compound & space group & case & theory & energy of substitution [eV] \\
\hline
Rh-Au-Zn compound Rh$_{3}$AuZn$_{4}$ & Pmmm & Al$_{Zn}$ defect (next to 4 Au and 4 Rh), 1 in 16 & r2SCAN & -1.09 \\
Ca$_{2}$TeF$_{2}$ & I4/mmm & Ag$_{Ca}$ defect, 1 in 10 & r2SCAN & 4.75 \\